First-principles data

ScFe6Ge4 (R-3m), (0001) surface, ending in half a plane of ScGe2 over 3 Fe
functional: r2SCAN meta-GGA
work function: 4.15 eV

AgTh<sub>2</sub> (211) (I4/mcm), top layer Ag, then Th
functional: r2SCAN meta-GGA
work function: 3.46 eV

VAu2 (Immm), (011) surface, ending in half a plane of V over Au
functional: r2SCAN meta-GGA
work function: 3.57 eV

AlFe<sub>2</sub>O<sub>4</sub> spinel (111), top layer half a plane of Fe, then 4 O
functional: r2SCAN meta-GGA
work function: 4.20 eV